Calculated properties

Compound & Case & Functional & Remark & Result \\
\hline
amorphous gallium zinc oxide with an atomic Ga:Zn ratio of 1:1 & O atom (bonded to 1 Ga and 3 Zn; 3.44 Å from the defect) at interstitial H (charge -1; as a hydroxyl; nearest metals Zn at 2.4 Å, Ga at 2.5 Å, Ga at 2.6 Å, Zn at 2.7 Å and Ga at 3.0 Å) & r2SCAN meta-GGA & such values missed their lab check; a learned potential made the glass; metals trap two of the electrons; includes a lasting rearrangement of the glass & electric quadrupole coupling constant C_Q of the O-17 nucleus -3.35 MHz; η (EFG) 0.80 \\
amorphous multicomponent oxide with In, Ga and Zn cations in a mole ratio of 2:3:1 & O atom (bonded to 2 In and 1 Ga; 2.40 Å from the defect) at an O vacancy holding two H (charge 0; as two H on metals; the missing O was bonded to 2 In and 2 Ga; nearest metals Ga at 2.2 Å, In at 2.3 Å, In at 2.4 Å, Ga at 2.5 Å and In at 3.4 Å) & r2SCAN meta-GGA & such values missed their lab check; a learned potential made the glass & electric quadrupole coupling constant C_Q of the O-17 nucleus 5.78 MHz; η (EFG) 0.20 \\
amorphous indium zinc oxide with an atomic In:Zn ratio of 2:1 & O atom (bonded to 2 In and 1 Zn; 2.99 Å from the defect) at an O vacancy holding one H (charge +1; as H on metal; the missing O was bonded to 2 In and 2 Zn; nearest metals Zn at 2.2 Å, Zn at 2.3 Å, In at 2.3 Å, In at 2.6 Å and In at 3.0 Å) & HSE06 on r²SCAN geometries & such values missed their lab check; a learned potential made the glass & electric quadrupole coupling constant C_Q of the O-17 nucleus 5.52 MHz \\
amorphous In2O3 & O atom (bonded to 4 In at 2.14 to 2.41 Å), undefected host, quenched structure no. 6 & HSE06 on r²SCAN geometries & such values missed their lab check; a learned potential made the glass & electric quadrupole coupling constant C_Q of the O-17 nucleus -4.13 MHz \\
amorphous multicomponent oxide with In, Ga and Zn cations in a mole ratio of 1:3:6 & O atom (bonded to 1 Ga and 3 Zn; 3.20 Å from the defect) at an O vacancy holding one H (charge -1; as H on metal; the missing O was bonded to 1 Ga and 3 Zn; nearest metals Zn at 1.7 Å, Ga at 1.8 Å, Zn at 2.1 Å, Zn at 2.1 Å and Ga at 3.4 Å) & LAK on r²SCAN geometries & such values missed their lab check; a learned potential made the glass; it may ionize in a larger cell; metals trap two of the electrons, and in HSE06 such forms are almost never as stable as charge +1 & electric quadrupole coupling constant C_Q of the O-17 nucleus 2.70 MHz \\
amorphous gallium zinc oxide with an atomic Ga:Zn ratio of 2:1 & O atom (neighbours Zn at 1.95 Å (which has 4 O), Ga at 2.02 Å (4 O), Zn at 2.05 Å (4 O), Zn at 2.12 Å (4 O); 3.97 Å from the defect) at an O vacancy (charge +2; the missing O was bonded to 3 Ga; nearest metals Ga at 2.5 Å, Ga at 3.3 Å, Zn at 3.3 Å, Zn at 3.4 Å and Ga at 3.5 Å) & LAK on r²SCAN geometries & such values missed their lab check; a learned potential made the glass; includes a lasting rearrangement of the glass & electric quadrupole coupling constant C_Q of the O-17 nucleus -3.77 MHz; η (EFG) 0.48 \\
amorphous Ga-Zn oxide (Ga:Zn = 5:1) & O atom (bonded to 4 Ga; 3.33 Å from the defect) at an O vacancy holding one H (charge -1; as H on metal; the missing O was bonded to 3 Ga; nearest metals Ga at 1.6 Å, Ga at 1.7 Å, Ga at 2.2 Å, Ga at 3.2 Å and Ga at 3.3 Å) & HSE06 on r²SCAN geometries & such values missed their lab check; a learned potential made the glass; metals trap two of the electrons & electric quadrupole coupling constant C_Q of the O-17 nucleus -2.44 MHz \\
amorphous indium gallium oxide with an atomic In:Ga ratio of 2:1 & O atom (bonded to 2 In and 2 Ga; 2.66 Å from the defect) at an O vacancy holding one H (charge +1; as H on metal; the missing O was bonded to 2 In and 1 Ga; nearest metals In at 1.9 Å, Ga at 2.0 Å, In at 2.5 Å, In at 3.4 Å and In at 3.4 Å) & LAK on r²SCAN geometries & such values missed their lab check; a learned potential made the glass & electric quadrupole coupling constant C_Q of the O-17 nucleus 1.71 MHz \\
amorphous indium zinc oxide with an atomic In:Zn ratio of 5:1 & O atom (bonded to 4 In; 2.97 Å from the defect) at an O vacancy holding one H (charge +1; as H on metal; the missing O was bonded to 3 In and 1 Zn; nearest metals In at 1.8 Å, In at 2.0 Å, Zn at 2.2 Å, In at 2.4 Å and In at 3.4 Å) & LAK on r²SCAN geometries & such values missed their lab check; a learned potential made the glass; includes a lasting rearrangement of the glass & electric quadrupole coupling constant C_Q of the O-17 nucleus -2.53 MHz \\
amorphous multicomponent oxide with In, Ga and Zn cations in a mole ratio of 1:3:2 & O atom (bonded to 2 In and 2 Ga; 3.81 Å from the defect) at interstitial H (charge +1; as a hydroxyl; nearest metals Ga at 2.4 Å, Ga at 2.5 Å, Ga at 2.5 Å, Zn at 2.6 Å and In at 3.1 Å) & HSE06 on r²SCAN geometries & such values missed their lab check; a learned potential made the glass & electric quadrupole coupling constant C_Q of the O-17 nucleus 4.48 MHz \\
amorphous indium gallium oxide with an atomic In:Ga ratio of 1:2 & O atom (bonded to 2 In and 1 Ga; to 2 In and 2 Ga without the defect; 3.68 Å from the defect) at interstitial H (charge -1; as a hydroxyl; nearest metals Ga at 2.5 Å, Ga at 2.6 Å, In at 2.8 Å, In at 3.0 Å and In at 3.1 Å) & HSE06 on r²SCAN geometries & such values missed their lab check; a learned potential made the glass; metals trap two of the electrons, and in HSE06 such forms are almost never as stable as charge +1; includes a lasting rearrangement of the glass & electric quadrupole coupling constant C_Q of the O-17 nucleus 5.21 MHz \\
amorphous multicomponent oxide with In, Ga and Zn cations in a mole ratio of 1:2:1 & O atom (bonded to 2 In, 1 Ga and 1 Zn; to 2 In and 2 Ga without the defect; 2.30 Å from the defect) at an O vacancy holding one H (charge +1; as H on metal; the missing O was bonded to 1 In and 2 Zn; nearest metals Zn at 1.9 Å, In at 1.9 Å, Zn at 1.9 Å, Ga at 3.5 Å and Ga at 3.7 Å) & HSE06 on r²SCAN geometries & such values missed their lab check; a learned potential made the glass; includes a lasting rearrangement of the glass & electric quadrupole coupling constant C_Q of the O-17 nucleus 4.42 MHz \\
amorphous In-Ga-Zn oxide (In:Ga:Zn = 2:1:3) & O atom (bonded to 4 Zn; 3.07 Å from the defect) at an O vacancy holding two H (charge +2; as one H on metal and a hydroxyl; the missing O was bonded to 2 In and 2 Zn; nearest metals In at 2.1 Å, In at 2.2 Å, Zn at 2.6 Å, Zn at 3.1 Å and Zn at 3.2 Å) & HSE06 on r²SCAN geometries & such values missed their lab check; a learned potential made the glass & electric quadrupole coupling constant C_Q of the O-17 nucleus 2.18 MHz \\
amorphous gallium zinc oxide with an atomic Ga:Zn ratio of 1:2 & O atom (bonded to 2 Ga and 2 Zn; 3.53 Å from the defect) at an O vacancy holding one H (charge -1; as H on metal; the missing O was bonded to 1 Ga and 3 Zn; nearest metals Zn at 1.3 Å, Ga at 1.7 Å, Zn at 2.0 Å, Zn at 2.1 Å and Zn at 3.2 Å) & HSE06 on r²SCAN geometries & such values missed their lab check; a learned potential made the glass; it may ionize in a larger cell; metals trap two of the electrons, and in HSE06 such forms are almost never as stable as charge +1 & electric quadrupole coupling constant C_Q of the O-17 nucleus 4.37 MHz \\
amorphous Ga-Zn oxide (Ga:Zn = 1:5) & O atom (bonded to 1 Ga and 3 Zn; 3.36 Å from the defect) at an O vacancy with one H 2.3 Å away (charge -1; as H on metal; the missing O was bonded to 1 Ga and 3 Zn; the metals nearest to the vacant site are Zn at 1.3 Å, Ga at 1.5 Å, Zn at 2.0 Å, Zn at 2.4 Å and Zn at 3.5 Å) & r2SCAN meta-GGA & such values missed their lab check; a learned potential made the glass; metals trap two of the electrons, and in HSE06 such forms are almost never as stable as charge +1 & electric quadrupole coupling constant C_Q of the O-17 nucleus 2.29 MHz; η (EFG) 0.37 \\
amorphous In-Ga-Zn oxide (In:Ga:Zn = 3:1:1) & O atom (bonded to 4 In; 3.61 Å from the defect) at an O vacancy (charge +2; the missing O was bonded to 4 In; nearest metals In at 2.2 Å, In at 2.5 Å, In at 2.6 Å, In at 2.7 Å and In at 3.1 Å) & HSE06 on r²SCAN geometries & such values missed their lab check; a learned potential made the glass & electric quadrupole coupling constant C_Q of the O-17 nucleus -4.34 MHz \\